NiCp2 adsorbed on Si(111), with one H on each top Si atom (not dissociated, surface concentration 0.87E14 cm-2) was studied in r2SCAN+rVV10, where its slab deformation energy equals 0.00 eV, its adsorbate distortion energy equals 0.00 eV, its interaction energy of adsorbate and substrate frozen in their adsorbed geometries equals -0.36 eV and its change in nonlocal dispersion energy on adsorption equals -0.31 eV.